compound	symmetry	system	theory	result
SrSnB12	Fm-3m, no. 225	-	r2SCAN meta-GGA	energy above hull 102 meV/atom; cohesive energy 5.83 eV/atom; density 3.79 g/cm³; formation energy with spin-orbit coupling -0.159 eV/atom
ZrP (zirconium monophosphide)	Fm-3m, no. 225	-	r2SCAN meta-GGA	permittivity at 633 nm (ε1) -0.48; permittivity at 633 nm (ε2) 6.9
CaPd6Ga4	P-6m2	-	r2SCAN meta-GGA	volume 16.3 Å³ per atom
HgPuRuO6	C2/c, no. 15	-	r2SCAN+U	sizes of spin moments (with spin-orbit coupling, Pu) 2.60 μB; sizes of spin moments (with spin-orbit coupling, Ru) 1.40 μB
Ca3Ga3SbSi2O14	P321, no. 150	-	r2SCAN meta-GGA	bulk modulus 116 GPa
AuMo6Se6	C2/m	-	r2SCAN+rVV10	plasma frequency 1.44 eV; rms Fermi velocity 2.02 ×10⁵ m/s; resistivity times mean free path 61.4 ×10⁻¹⁶ Ω m²; lowest plasma frequency 0.58 eV; highest plasma frequency 2.06 eV; resistivity times mean free path along best axis 38.9 ×10⁻¹⁶ Ω m²
Ti3CoIr2GaAl2	Amm2, no. 38	-	r2SCAN meta-GGA	bulk modulus 186 GPa
ScRuCuAl	Pmmm	-	r2SCAN meta-GGA	electrons per atom (filled shells, Sc 3d) 1.9; band centre from the Fermi level (filled shells, Sc 3d) -2.58 eV; electrons per atom (filled shells, Ru 4d) 7.6; band centre from the Fermi level (filled shells, Ru 4d) -2.34 eV; electrons per atom (filled shells, Cu 3d) 9.7; band centre from the Fermi level (filled shells, Cu 3d) -3.70 eV
Ti3MoZn	Cmcm, no. 63	-	r2SCAN meta-GGA	nearest neighbours (Ti–Mo) 2.70 Å; nearest neighbours (Ti–Zn) 2.70 Å
Mn3PtTe8	R-3m	-	r2SCAN+rVV10	states at the Fermi level per eV per atom of its element (Mn 3d) 0.23; states at the Fermi level per eV per atom of its element (Pt 5d) 0.15; states at the Fermi level per eV per atom of its element (Te 5s) 0.009; states at the Fermi level per eV per atom of its element (Te 5p) 0.46
HgCd3Cl8	R-3m, no. 166	-	r2SCAN+rVV10	mean electron mass 0.50 electron masses
ScCu5Al7	Imm2	-	r2SCAN meta-GGA	mean interband ε2 from 800 to 2500 nm 42
ZrTi4Ni	P4/mmm	-	r2SCAN meta-GGA	electrons per atom (filled shells, Zr 4d) 3.3; band centre from the Fermi level (filled shells, Zr 4d) -1.43 eV; electrons per atom (filled shells, Ti 3d) 2.9; band centre from the Fermi level (filled shells, Ti 3d) -1.41 eV; electrons per atom (filled shells, Ni 3d) 8.8; band centre from the Fermi level (filled shells, Ni 3d) -2.53 eV
Rb2H2P2O6·2H2O	P2_1/c, no. 14	-	r2SCAN meta-GGA	energy of formation -1.69 eV per atom
Na3Pa2NpSe6	C2/m	-	r2SCAN+rVV10	mean Bader charge (Na) 0.86 e; mean Bader charge (Pa) 1.77 e; mean Bader charge (Np) 1.75 e; mean Bader charge (Se) -1.31 e
CdPuO4	Cmmm	-	r2SCAN meta-GGA	energy of formation -2.22 eV per atom
La2Y2Rh3	I2_13, no. 199	-	r2SCAN meta-GGA	interband ε2 (0.5 eV) 55; interband ε2 (0.75 eV) 39; interband ε2 (1 eV) 41; interband ε2 (1.25 eV) 26; interband ε2 (1.5 eV) 27; interband ε2 (2 eV) 23
Tl4Sb2S5	Cm, no. 8	121Sb Mössbauer effect	r2SCAN+rVV10	mean isomer shift against InSb -3.06 mm/s
ZnBeS2	Cm	-	r2SCAN meta-GGA	elastic constant (C44) 58.0 GPa; elastic constant (C55) 51.6 GPa; elastic constant (C66) 38.1 GPa; elastic constant (C15) 4.9 GPa; elastic constant (C25) 11.9 GPa; elastic constant (C35) -18.0 GPa
Ca3Cu2Ag4	C2/m, no. 12	-	r2SCAN meta-GGA	states at the Fermi level per eV per atom of its element (Ca 3d) 0.34; states at the Fermi level per eV per atom of its element (Cu 3d) 0.053; states at the Fermi level per eV per atom of its element (Ag 4d) 0.027
Na2PuGeS4	P2/m, no. 10	-	r2SCAN meta-GGA	mean electron mass 31.00 electron masses
Na2ZnGeO4	Pc, no. 7	-	r2SCAN meta-GGA	bulk modulus 78 GPa
SrFe3(P2O7)2	P2_1/c, no. 14	-	r2SCAN+U	elastic constant (C44) 53.5 GPa; elastic constant (C55) 54.1 GPa; elastic constant (C66) 48.7 GPa; elastic constant (C15) -0.6 GPa; elastic constant (C25) 10.0 GPa; elastic constant (C35) 10.4 GPa
Ba6Au2In	Immm, no. 71	-	r2SCAN meta-GGA	net spin moment (with spin-orbit coupling) 0.42 μB per formula unit